Calculated properties

According to r2SCAN, Ca2BN2(N3) [C2/m] (remark: without LO-TO splitting) has a maximum zone-center phonon frequency (no LO-TO splitting) of 2150 cm⁻¹.

At the r2SCAN level, Ba<sub>2</sub>ZnMoO<sub>6</sub> [Fm-3m] (gap: HSE06, wavelength: 589, thickness: 500) shows a calculated Kane energy at the minimum direct band gap of 0.00 eV.